Computed values

Pd₃AuBiSn (P3m1) | MACE-MPA-0 (machine-learned potential) | cell volume per atom 18.9 Å3/atom
KLaNb₂Se₆ (P4/mmm) | BLYP (remark: doubtful: it includes the strain energy of another functional's geometry) | formation energy -1.10 eV/atom